Calculated properties

| formula | symmetry | system | method | remark | result |
|---|---|---|---|---|---|
| In₂AlAs₃(100) surface | I4̄m2 | 8.4 Å thick film | PBE | - | electron affinity χ 3.92 eV |
| AgInI₄ | P2/m | 2D form, 1 ML | HSE06 | - | theoretical E_g^dir 1.878 eV |
| CaC2 | I4/mmm | (001) surface, 6.3 Å film | LDA | doubtful: it includes the strain energy of another functional's geometry | γ_surf 0.91 J/m2 |
| InAlN₂ | R3̄m | - | PBE | - | E_form -0.28 eV per atom |
| MgCdTe₂(112̄0) surface | R3m | 4.6 Å thick film | PBEsol | - | ionisation energy 5.67 eV |
| zirconium titanate | Pmc2₁ | neutral titanium vacancy (V_Ti), 24-site supercell | PBEsol | doubtful | total spin moment m_s of the cell 2 Bohr magnetons; highest spin moment of any atom 0.603 Bohr magnetons |
| Pb₂SnSeTe₂(100) surface | Imm2 | 8.9 Å thick film | revTPSS | doubtful: it includes the strain energy of another functional's geometry | γ_surf 0.28 J/m2 |
| InGaAl₂Se₆ | R3 | - | PBE | - | highest Γ-point phonon frequency of the simulation cell 285.2 cm^-1; E_mix (ref. GaAlSe₃ and InAlSe₃, both R32) 2.484 meV/atom |
| La2ScInO6 | P21/c | (010) surface, 8.8 Å film | PBEsol | - | ionisation energy 5.73 eV |
| fluorite-type AuIn₂ | - | platinum dopant on a gold site (Pt_Au), substitution level 1/8 | revPBE | doubtful | near-Fermi-level density of states (DOS, window half-width ≈ 0.4 eV) 0.336 states/eV per atom |
| SnMoS₂Se₂ | Pm | 2D form, 1 ML | PBE+D3(BJ) | - | E_form -0.26 eV per atom |
| Al2TaVO8 | Cm | neutral O vacancy (site 5 of 8), 36-atom cell | r2SCAN | - | total spin moment m_s of the cell 2 Bohr magnetons; highest spin moment of any atom 0.688 Bohr magnetons |